Calculated properties

formula, space group, case, theory, result
Ag, "Fm-3m, cubic", "niobium replacing silver at the pure edge (1/2)⟨110⟩ dislocation, Burgers vector 1/2⟨110⟩, line along ⟨112⟩, glide plane (111), one defect per 9.9 Å of line", DFT-PBEsol, "distance between Nb and its closest neighboring atom at the core 2.80 Å; Löwdin charge on Nb at the dislocation core -0.27 e; distance r from the core center, most stable site 5.6 Å; excess Voronoi cell volume at its preferred segregation site in the solute-free core -1.2 %"
SiC, "F-43m, cubic", "Nb_Si at the Si core of the 90° Shockley partial dislocation, Burgers vector 1/6⟨112⟩, line along ⟨110⟩, glide plane (111), core structure: glide set, with the double-period reconstruction, one defect per 12.3 Å of line", DFT-r2SCAN, Nb nearest-neighbour distance at the dislocation core (q = +1) 2.03 Å; Löwdin atomic charge of Nb at the dislocation core (defect charge state +1) 1.22 e; lowest-energy site to core center distance (q = +1) 1.9 Å; excess Voronoi cell volume in the defect-free core at its preferred segregation site (charge state +1) 9.2 %